First-principles data

formula  space group  case  theory  remark  result
α-Sn  Fd-3m  -  r²SCAN+rVV10  doubtful  DOS within ~0.2 eV of EF 0.045 states/eV per atom
hcp Cu  P63/mmc  -  DFT-PBEsol  -  DOS within ~0.2 eV of EF 0.310 states/eV per atom; Fermi velocity averaged over the Fermi surface 10.50 10⁵ m/s
NiW  P4/mmm  (101) surface, 10.8 Å slab  PW91  -  DOS within ~0.2 eV of EF 0.844 states/eV per atom
B1 ZrN  -  (110) surface, 11.4 Å slab  WC  -  DOS within ~0.2 eV of EF 0.415 states/eV per atom